Calculated properties

Crystal; Symmetry; Functional; Remark; Mixing energy relative to Zn2STe and Hg2STe in the P3m1 structure [meV/atom]
ZnHgSTe; P3m1; SevenNet-0 (machine-learned potential); doubtful: the cell and its end members may not have kept one structure; -1.622